DFT results

| crystal | space group | theory | mean atomic volume [Å³ per atom] |
|---|---|---|---|
| ScPb | No. 123 | r2SCAN meta-GGA | 24.4 |